Calculated properties

r²SCAN gives Ba5Mg18Si13 in P-62m an atomic volume of 22.8 Å³ per atom.
r²SCAN predicts that AuSn2As in R-3m has an Au 5d partial density of states at the Fermi level per eV per Au atom of 0.061, a Sn 5s partial density of states at the Fermi level per eV per Sn atom of 0.081, a Sn 5p partial density of states at the Fermi level per eV per Sn atom of 0.30, an As 4s partial density of states at the Fermi level per eV per As atom of 0.032 and an As 4p partial density of states at the Fermi level per eV per As atom of 0.22.
r2SCAN+U gives BiNiO3 in R3 a bulk resistivity times mean free path along the axis where the product is largest of 112 ×10⁻¹⁶ Ω m² and a transport spin polarization of 100 %.
r²SCAN gives D022 HfAl3 a plasma energy of 5.03 eV, a root-mean-square Fermi velocity of 7.56 ×10⁵ m/s, an interconnect figure of merit ρλ of 15.2 ×10⁻¹⁶ Ω m², a minimum plasma frequency of 4.76 eV, a highest plasma frequency ωp in any direction of 5.17 eV and a ρ0λ along the best axis of 14.8 ×10⁻¹⁶ Ω m².
r²SCAN gives La5Si2C2 in Pbam an enthalpy of formation of -0.55 eV atom⁻¹.
r²SCAN gives La5Sn3N in C2/m an electronic DOS at the Fermi energy of 0.27 per eV per atom.
r2SCAN+rVV10 predicts that AuSn4Se2S in P2/m (remark: metallic, and in good metals electrons carry most of the heat) has a Pugh's ductility index (B/G) of 2.56, a longitudinal sound velocity of 3.58 km s⁻¹, a transverse acoustic velocity of 1.81 km s⁻¹, a mean sound velocity vm of 2.03 km s⁻¹, a ΘD of 208 K and a minimum lattice thermal conductivity of 0.48 W m⁻¹ K⁻¹.
r²SCAN predicts that SrIrZn2 in R3m has a zz component of the Sr electric-field-gradient tensor in its principal axis system of -8.62 ×10²¹ V/m², an EFG asymmetry (Sr) of 0.00, a Sr NQCC (absolute value) of 63.5 MHz and a maximum strontium nuclear quadrupole resonance (NQR) frequency of 10.6 MHz.
r²SCAN gives Bi2ZrF11 in Ibam an atomic volume of 15.7 Å³ per atom.
r2SCAN+rVV10 gives SrSnTe2 in R-3m an E above hull of 60 meV atom⁻¹, a crystal binding energy relative to isolated atoms of 3.71 eV atom⁻¹, a D_calc of 5.50 g/cc and a ΔEf with SOC of -1.089 eV atom⁻¹.
r²SCAN gives Y4Se3S in Pm-3m a reflectivity (450 nm) of 25 %, a reflectivity (550 nm) of 67 %, a reflectivity (633 nm) of 81 % and a reflectivity (650 nm) of 83 %.
r²SCAN gives Ba3Ga4Si2 in C2/m an elastic modulus c44 of 42.0 GPa, an elastic modulus c55 of 40.7 GPa, an elastic modulus c66 of 39.4 GPa, an elastic modulus c15 of -4.0 GPa, an elastic modulus c25 of -2.0 GPa and an elastic modulus c35 of -7.8 GPa.